Relaxed structures from a DFT study of Si3H8 adsorbed on Si-terminated CoSi2(111) precovered with 1.8 PF3 per nm²

They can include metastable forms and reference structures, such as a clean host or a free molecule. Learned potentials proposed many of the starting structures, and made any amorphous part.

A slab (Co36F6H8P2Si75), relaxed in rev-vdW-DF2 with the first 54 atoms held:
127
Lattice="11.3475 0 0 -5.6737 9.8272 0 0 0 30" pbc="T T F"
Si 0 2.184 6
Si 3.783 2.184 6
Si 7.565 2.184 6
Si -1.891 5.46 6
Si 1.891 5.46 6
Si 5.674 5.46 6
Si -3.782 8.735 6
Si 0 8.735 6
Si 3.783 8.735 6
Co 1.891 1.092 6.772
Co 5.674 1.092 6.772
Co 9.456 1.092 6.772
Co 0 4.368 6.772
Co 3.783 4.368 6.772
Co 7.565 4.368 6.772
Co -1.891 7.643 6.772
Co 1.891 7.643 6.772
Co 5.674 7.643 6.772
Si 0 0 7.544
Si 3.783 0 7.544
Si 7.565 0 7.544
Si -1.891 3.276 7.544
Si 1.891 3.276 7.544
Si 5.674 3.276 7.544
Si -3.783 6.552 7.544
Si 0 6.552 7.544
Si 3.783 6.552 7.544
Si 1.891 1.092 9.088
Si 5.674 1.092 9.088
Si 9.456 1.092 9.088
Si 0 4.368 9.088
Si 3.783 4.368 9.088
Si 7.565 4.368 9.088
Si -1.891 7.643 9.088
Si 1.891 7.643 9.088
Si 5.674 7.643 9.088
Co 0 0 9.861
Co 3.783 0 9.861
Co 7.565 0 9.861
Co -1.891 3.276 9.861
Co 1.891 3.276 9.861
Co 5.674 3.276 9.861
Co -3.783 6.552 9.861
Co 0 6.552 9.861
Co 3.783 6.552 9.861
Si 0 2.184 10.633
Si 3.783 2.184 10.633
Si 7.565 2.184 10.633
Si -1.891 5.46 10.633
Si 1.891 5.46 10.633
Si 5.674 5.46 10.633
Si -3.782 8.735 10.633
Si 0 8.735 10.633
Si 3.783 8.735 10.633
Si 3.796 0.018 12.187
Si -1.88 3.266 12.174
Si 1.884 3.257 12.186
Si 5.704 3.257 12.186
Si 0.032 6.532 12.188
Si 7.556 6.53 12.187
Si 3.794 6.566 12.186
Si -5.659 9.818 12.173
Si 1.904 9.821 12.174
Co -1.879 5.45 12.916
Co -3.77 8.727 12.916
Co 0.014 8.729 12.916
Co -0.015 2.159 12.963
Co 3.793 2.211 12.964
Co 7.601 2.163 12.962
Co 1.93 5.437 12.96
Co 5.655 5.436 12.963
Co 3.795 8.76 12.963
Si 1.898 1.085 13.695
Si 5.682 1.087 13.696
Si 0.006 4.361 13.691
Si 7.573 4.362 13.696
Si -1.883 7.638 13.675
Si 1.9 7.641 13.691
Si 5.682 7.64 13.695
Si 9.461 1.089 13.762
Si 3.788 4.364 13.789
Si -1.891 5.484 15.205
Si -3.759 8.721 15.207
Si -0.022 8.722 15.206
Si -0.054 2.151 15.266
Si 3.781 2.207 15.278
Si 7.614 2.154 15.265
Si 1.911 5.447 15.272
Si 5.652 5.448 15.277
Si 3.783 8.797 15.266
Co 1.887 1.091 15.992
Co 5.672 1.093 15.994
Co -0.001 4.366 15.985
Co 7.562 4.367 15.993
Co -1.891 7.642 15.988
Co 1.892 7.644 15.986
Co 5.671 7.646 15.991
Co 9.452 1.093 16.403
Co 3.777 4.37 16.398
Si 1.794 3.222 16.645
Si 3.78 6.661 16.645
Si 5.758 3.226 16.655
Si -1.893 3.395 16.669
Si -3.778 6.558 16.666
Si -0.01 6.556 16.668
Si -5.575 9.769 16.679
Si -1.896 9.819 16.667
Si 1.786 9.768 16.67
P 9.441 1.099 18.471
P 3.744 4.391 18.466
H -1.625 5.317 19.069
H 0.215 8.545 19.084
H -3.602 8.575 19.108
F 2.548 5.081 19.24
F -0.726 1.786 19.272
F 8.253 1.785 19.263
F 3.734 3.029 19.272
F 4.918 5.081 19.271
F 3.764 9.561 19.272
H 5.002 0.734 20.11
H 7.547 5.033 20.117
Si -2.493 5.749 20.211
Si -2.746 8.088 20.239
Si -0.611 9.073 20.217
H -1.813 5.348 21.482
H -3.429 8.472 21.517
H 0.076 8.709 21.494

A slab (Co36F6H8P2Si75), relaxed in rev-vdW-DF2 with the first 54 atoms held:
127
Lattice="11.3475 0 0 -5.6737 9.8272 0 0 0 30" pbc="T T F"
Si 0 2.184 6
Si 3.783 2.184 6
Si 7.565 2.184 6
Si -1.891 5.46 6
Si 1.891 5.46 6
Si 5.674 5.46 6
Si -3.782 8.735 6
Si 0 8.735 6
Si 3.783 8.735 6
Co 1.891 1.092 6.772
Co 5.674 1.092 6.772
Co 9.456 1.092 6.772
Co 0 4.368 6.772
Co 3.783 4.368 6.772
Co 7.565 4.368 6.772
Co -1.891 7.643 6.772
Co 1.891 7.643 6.772
Co 5.674 7.643 6.772
Si 0 0 7.544
Si 3.783 0 7.544
Si 7.565 0 7.544
Si -1.891 3.276 7.544
Si 1.891 3.276 7.544
Si 5.674 3.276 7.544
Si -3.783 6.552 7.544
Si 0 6.552 7.544
Si 3.783 6.552 7.544
Si 1.891 1.092 9.088
Si 5.674 1.092 9.088
Si 9.456 1.092 9.088
Si 0 4.368 9.088
Si 3.783 4.368 9.088
Si 7.565 4.368 9.088
Si -1.891 7.643 9.088
Si 1.891 7.643 9.088
Si 5.674 7.643 9.088
Co 0 0 9.861
Co 3.783 0 9.861
Co 7.565 0 9.861
Co -1.891 3.276 9.861
Co 1.891 3.276 9.861
Co 5.674 3.276 9.861
Co -3.783 6.552 9.861
Co 0 6.552 9.861
Co 3.783 6.552 9.861
Si 0 2.184 10.633
Si 3.783 2.184 10.633
Si 7.565 2.184 10.633
Si -1.891 5.46 10.633
Si 1.891 5.46 10.633
Si 5.674 5.46 10.633
Si -3.782 8.735 10.633
Si 0 8.735 10.633
Si 3.783 8.735 10.633
Si -1.858 3.257 12.188
Si 1.902 3.291 12.186
Si 5.665 3.255 12.187
Si 0.012 6.545 12.174
Si 3.796 6.544 12.174
Si -3.769 6.57 12.187
Si -1.86 9.808 12.186
Si 1.903 9.818 12.174
Si 5.667 9.81 12.186
Co 7.578 2.174 12.916
Co -1.878 5.453 12.917
Co 5.686 5.453 12.915
Co 0.039 2.162 12.963
Co 3.764 2.16 12.96
Co 1.902 5.484 12.963
Co 0.036 8.713 12.962
Co 3.768 8.713 12.963
Co -3.771 8.763 12.963
Si 5.682 1.085 13.692
Si 9.463 1.086 13.695
Si 0.008 4.365 13.696
Si 3.79 4.364 13.691
Si 7.573 4.362 13.675
Si -1.882 7.638 13.696
Si 5.681 7.638 13.694
Si 1.898 1.088 13.789
Si 1.897 7.64 13.762
Si 7.565 2.208 15.206
Si -1.914 5.446 15.207
Si 5.695 5.447 15.205
Si 0.022 2.171 15.277
Si 3.763 2.174 15.273
Si 1.888 5.521 15.266
Si 0.052 8.703 15.264
Si 3.731 8.707 15.267
Si -3.784 8.759 15.277
Co 5.672 1.091 15.987
Co 9.456 1.091 15.992
Co -0.001 4.369 15.993
Co 3.778 4.37 15.985
Co 7.561 4.367 15.988
Co -1.892 7.644 15.993
Co 5.67 7.645 15.991
Co 1.893 1.095 16.399
Co 1.889 7.645 16.403
Si 1.889 3.386 16.646
Si -1.802 9.775 16.646
Si 7.562 0.119 16.67
Si 5.676 3.282 16.667
Si 9.444 3.282 16.668
Si -0.107 6.493 16.68
Si 3.88 6.494 16.67
Si 7.561 6.544 16.666
Si 5.582 9.776 16.654
P 1.914 1.112 18.467
P 1.893 7.651 18.471
H 7.3 2.064 19.077
H -2.108 5.344 19.11
H 5.423 5.275 19.078
F 3.108 1.802 19.243
F 0.739 1.8 19.272
F 1.897 6.285 19.272
F 0.714 8.338 19.273
F 3.082 8.335 19.263
F -3.749 9.576 19.271
H 9.476 1.813 20.13
H 6.283 7.304 20.101
Si 8.159 2.512 20.22
Si 8.385 4.853 20.24
Si 6.24 5.816 20.212
H 7.482 2.104 21.489
H -2.287 5.248 21.519
H 5.554 5.446 21.488

A slab (Co36F6H8P2Si75), relaxed in rev-vdW-DF2 with the first 54 atoms held:
127
Lattice="11.3475 0 0 -5.6737 9.8272 0 0 0 30" pbc="T T F"
Si 0 2.184 6
Si 3.783 2.184 6
Si 7.565 2.184 6
Si -1.891 5.46 6
Si 1.891 5.46 6
Si 5.674 5.46 6
Si -3.782 8.735 6
Si 0 8.735 6
Si 3.783 8.735 6
Co 1.891 1.092 6.772
Co 5.674 1.092 6.772
Co 9.456 1.092 6.772
Co 0 4.368 6.772
Co 3.783 4.368 6.772
Co 7.565 4.368 6.772
Co -1.891 7.643 6.772
Co 1.891 7.643 6.772
Co 5.674 7.643 6.772
Si 0 0 7.544
Si 3.783 0 7.544
Si 7.565 0 7.544
Si -1.891 3.276 7.544
Si 1.891 3.276 7.544
Si 5.674 3.276 7.544
Si -3.783 6.552 7.544
Si 0 6.552 7.544
Si 3.783 6.552 7.544
Si 1.891 1.092 9.088
Si 5.674 1.092 9.088
Si 9.456 1.092 9.088
Si 0 4.368 9.088
Si 3.783 4.368 9.088
Si 7.565 4.368 9.088
Si -1.891 7.643 9.088
Si 1.891 7.643 9.088
Si 5.674 7.643 9.088
Co 0 0 9.861
Co 3.783 0 9.861
Co 7.565 0 9.861
Co -1.891 3.276 9.861
Co 1.891 3.276 9.861
Co 5.674 3.276 9.861
Co -3.783 6.552 9.861
Co 0 6.552 9.861
Co 3.783 6.552 9.861
Si 0 2.184 10.633
Si 3.783 2.184 10.633
Si 7.565 2.184 10.633
Si -1.891 5.46 10.633
Si 1.891 5.46 10.633
Si 5.674 5.46 10.633
Si -3.782 8.735 10.633
Si 0 8.735 10.633
Si 3.783 8.735 10.633
Si -1.858 3.257 12.188
Si 1.902 3.291 12.186
Si 5.665 3.256 12.187
Si 0.013 6.545 12.174
Si 3.796 6.544 12.173
Si -3.769 6.57 12.187
Si -1.861 9.809 12.186
Si 1.903 9.818 12.174
Si 5.667 9.809 12.186
Co 7.578 2.174 12.915
Co -1.877 5.453 12.915
Co 5.686 5.454 12.915
Co 0.039 2.161 12.963
Co 3.764 2.162 12.962
Co 1.904 5.484 12.964
Co 0.035 8.712 12.961
Co 3.768 8.713 12.964
Co -3.771 8.762 12.964
Si 5.682 1.085 13.689
Si 9.463 1.086 13.697
Si 0.009 4.365 13.694
Si 3.791 4.365 13.696
Si 7.573 4.363 13.673
Si -1.883 7.638 13.697
Si 5.681 7.638 13.696
Si 1.897 1.088 13.789
Si 1.897 7.641 13.763
Si 7.564 2.209 15.205
Si -1.913 5.446 15.205
Si 5.696 5.447 15.204
Si 0.021 2.171 15.275
Si 3.761 2.174 15.275
Si 1.891 5.521 15.267
Si 0.049 8.703 15.263
Si 3.731 8.707 15.267
Si -3.784 8.759 15.277
Co 5.669 1.09 15.981
Co 9.455 1.093 15.996
Co 0.001 4.368 15.989
Co 3.78 4.37 15.994
Co 7.564 4.368 15.985
Co -1.894 7.642 15.996
Co 5.67 7.646 15.994
Co 1.89 1.093 16.398
Co 1.887 7.646 16.398
Si 1.889 3.385 16.648
Si -1.803 9.776 16.648
Si 7.559 0.12 16.667
Si 5.679 3.282 16.665
Si 9.445 3.284 16.668
Si -0.107 6.492 16.676
Si 3.881 6.495 16.676
Si 7.559 6.542 16.667
Si 5.579 9.776 16.653
P 1.896 1.105 18.467
P 1.885 7.658 18.465
H 7.284 2.089 18.887
F 0.725 1.812 19.262
F 3.094 1.774 19.254
F 1.878 6.297 19.273
F 3.077 8.339 19.256
F 0.708 8.357 19.263
F -3.796 9.568 19.269
H -1.829 4.905 19.403
H 7.271 5.816 19.519
Si 8.233 4.871 20.171
Si 7.36 2.69 20.26
H 5.963 2.755 20.798
H 9.999 1.063 20.96
Si 8.675 1.293 21.611
H -2.847 5.353 21.562
H 2.326 9.805 21.817
H 8.897 1.933 22.942

A slab (Co36F6H8P2Si75), relaxed in rev-vdW-DF2 with the first 54 atoms held:
127
Lattice="11.3475 0 0 -5.6737 9.8272 0 0 0 30" pbc="T T F"
Si 0 2.184 6
Si 3.783 2.184 6
Si 7.565 2.184 6
Si -1.891 5.46 6
Si 1.891 5.46 6
Si 5.674 5.46 6
Si -3.782 8.735 6
Si 0 8.735 6
Si 3.783 8.735 6
Co 1.891 1.092 6.772
Co 5.674 1.092 6.772
Co 9.456 1.092 6.772
Co 0 4.368 6.772
Co 3.783 4.368 6.772
Co 7.565 4.368 6.772
Co -1.891 7.643 6.772
Co 1.891 7.643 6.772
Co 5.674 7.643 6.772
Si 0 0 7.544
Si 3.783 0 7.544
Si 7.565 0 7.544
Si -1.891 3.276 7.544
Si 1.891 3.276 7.544
Si 5.674 3.276 7.544
Si -3.783 6.552 7.544
Si 0 6.552 7.544
Si 3.783 6.552 7.544
Si 1.891 1.092 9.088
Si 5.674 1.092 9.088
Si 9.456 1.092 9.088
Si 0 4.368 9.088
Si 3.783 4.368 9.088
Si 7.565 4.368 9.088
Si -1.891 7.643 9.088
Si 1.891 7.643 9.088
Si 5.674 7.643 9.088
Co 0 0 9.861
Co 3.783 0 9.861
Co 7.565 0 9.861
Co -1.891 3.276 9.861
Co 1.891 3.276 9.861
Co 5.674 3.276 9.861
Co -3.783 6.552 9.861
Co 0 6.552 9.861
Co 3.783 6.552 9.861
Si 0 2.184 10.633
Si 3.783 2.184 10.633
Si 7.565 2.184 10.633
Si -1.891 5.46 10.633
Si 1.891 5.46 10.633
Si 5.674 5.46 10.633
Si -3.782 8.735 10.633
Si 0 8.735 10.633
Si 3.783 8.735 10.633
Si -1.858 3.257 12.188
Si 1.903 3.291 12.186
Si 5.666 3.254 12.187
Si 0.011 6.546 12.174
Si 3.796 6.543 12.173
Si -3.769 6.57 12.188
Si -1.86 9.808 12.187
Si 1.903 9.818 12.174
Si 5.667 9.809 12.187
Co 7.578 2.174 12.915
Co -1.878 5.453 12.915
Co 5.687 5.452 12.914
Co 0.039 2.162 12.963
Co 3.765 2.159 12.961
Co 1.901 5.485 12.962
Co 0.036 8.714 12.963
Co 3.769 8.711 12.964
Co -3.772 8.762 12.965
Si 5.683 1.086 13.696
Si 9.464 1.085 13.693
Si 0.008 4.365 13.696
Si 3.79 4.364 13.687
Si 7.573 4.362 13.677
Si -1.882 7.638 13.697
Si 5.682 7.637 13.697
Si 1.897 1.088 13.788
Si 1.897 7.641 13.763
Si 7.567 2.207 15.203
Si -1.914 5.447 15.204
Si 5.696 5.446 15.204
Si 0.022 2.171 15.275
Si 3.76 2.172 15.275
Si 1.887 5.523 15.265
Si 0.05 8.706 15.265
Si 3.733 8.705 15.267
Si -3.784 8.76 15.28
Co 5.672 1.094 15.995
Co 9.457 1.091 15.989
Co -0.003 4.369 15.994
Co 3.777 4.37 15.978
Co 7.563 4.366 15.993
Co -1.893 7.645 15.994
Co 5.673 7.642 15.997
Co 1.89 1.095 16.401
Co 1.889 7.647 16.4
Si 1.89 3.388 16.645
Si 7.563 0.121 16.67
Si 5.676 3.284 16.659
Si 9.443 3.282 16.668
Si -0.107 6.494 16.676
Si 3.881 6.492 16.671
Si 7.564 6.54 16.668
Si -1.803 9.776 16.654
Si 5.579 9.774 16.655
P 1.888 1.123 18.468
P 1.892 7.649 18.466
H 5.233 4.002 19.145
F 0.699 1.803 19.261
F 3.071 1.823 19.256
F 1.904 6.283 19.268
F 0.708 8.326 19.27
F 3.075 8.34 19.262
F -3.771 9.591 19.281
H 7.589 1.483 19.447
H -3.538 6.656 19.398
H 9.1 3.376 19.587
Si 7.933 2.702 20.243
H 5.674 7.356 20.323
Si 6.097 4.169 20.364
Si 6.811 6.401 20.488
H 8.347 2.283 21.616
H 5.257 3.827 21.555
H 7.48 6.65 21.801

A slab (Co36F6P2Si72), relaxed in rev-vdW-DF2 with the first 54 atoms held:
116
Lattice="11.3475 0 0 -5.6737 9.8272 0 0 0 30" pbc="T T F"
Si 0 2.184 6
Si 3.783 2.184 6
Si 7.565 2.184 6
Si -1.891 5.46 6
Si 1.891 5.46 6
Si 5.674 5.46 6
Si -3.782 8.735 6
Si 0 8.735 6
Si 3.783 8.735 6
Co 1.891 1.092 6.772
Co 5.674 1.092 6.772
Co 9.456 1.092 6.772
Co 0 4.368 6.772
Co 3.783 4.368 6.772
Co 7.565 4.368 6.772
Co -1.891 7.643 6.772
Co 1.891 7.643 6.772
Co 5.674 7.643 6.772
Si 0 0 7.544
Si 3.783 0 7.544
Si 7.565 0 7.544
Si -1.891 3.276 7.544
Si 1.891 3.276 7.544
Si 5.674 3.276 7.544
Si -3.783 6.552 7.544
Si 0 6.552 7.544
Si 3.783 6.552 7.544
Si 1.891 1.092 9.088
Si 5.674 1.092 9.088
Si 9.456 1.092 9.088
Si 0 4.368 9.088
Si 3.783 4.368 9.088
Si 7.565 4.368 9.088
Si -1.891 7.643 9.088
Si 1.891 7.643 9.088
Si 5.674 7.643 9.088
Co 0 0 9.861
Co 3.783 0 9.861
Co 7.565 0 9.861
Co -1.891 3.276 9.861
Co 1.891 3.276 9.861
Co 5.674 3.276 9.861
Co -3.783 6.552 9.861
Co 0 6.552 9.861
Co 3.783 6.552 9.861
Si 0 2.184 10.633
Si 3.783 2.184 10.633
Si 7.565 2.184 10.633
Si -1.891 5.46 10.633
Si 1.891 5.46 10.633
Si 5.674 5.46 10.633
Si -3.782 8.735 10.633
Si 0 8.735 10.633
Si 3.783 8.735 10.633
Si 3.796 0.018 12.187
Si -1.88 3.268 12.175
Si 1.884 3.259 12.186
Si 5.705 3.258 12.186
Si 0.032 6.533 12.188
Si 7.556 6.531 12.187
Si 3.794 6.566 12.186
Si -5.66 9.819 12.174
Si 1.903 9.821 12.175
Co -1.879 5.452 12.916
Co -3.769 8.728 12.916
Co 0.013 8.729 12.916
Co -0.015 2.162 12.962
Co 3.793 2.211 12.963
Co 7.601 2.163 12.961
Co 1.929 5.438 12.962
Co 5.656 5.437 12.963
Co 3.794 8.759 12.962
Si 1.898 1.086 13.694
Si 5.683 1.087 13.696
Si 0.006 4.362 13.694
Si 7.574 4.362 13.696
Si -1.884 7.639 13.681
Si 1.899 7.641 13.694
Si 5.682 7.64 13.694
Si 9.461 1.089 13.763
Si 3.789 4.364 13.789
Si -1.892 5.487 15.206
Si -3.759 8.722 15.205
Si -0.024 8.722 15.206
Si -0.052 2.155 15.265
Si 3.781 2.206 15.275
Si 7.615 2.155 15.263
Si 1.91 5.449 15.274
Si 5.654 5.45 15.275
Si 3.781 8.795 15.265
Co 1.888 1.093 15.99
Co 5.672 1.093 15.992
Co -0.001 4.369 15.991
Co 7.563 4.369 15.992
Co -1.894 7.645 15.999
Co 1.889 7.644 15.991
Co 5.671 7.646 15.99
Co 9.453 1.094 16.392
Co 3.78 4.369 16.394
Si 1.796 3.224 16.645
Si 5.76 3.226 16.648
Si 3.78 6.66 16.645
Si -1.894 3.395 16.668
Si -3.779 6.559 16.673
Si -0.012 6.559 16.674
Si -5.577 9.771 16.669
Si -1.896 9.82 16.673
Si 1.786 9.77 16.668
P 9.45 1.095 18.46
P 3.77 4.375 18.464
F -0.713 1.779 19.256
F 8.266 1.779 19.257
F 3.769 3.007 19.257
F 2.584 5.059 19.254
F 4.955 5.06 19.257
F 3.777 9.555 19.255
